trigonal CsRbPdC<sub>2</sub> in P3m1, no. 156 by GGA-PBE => volume per atom 28.8 Å³ per atom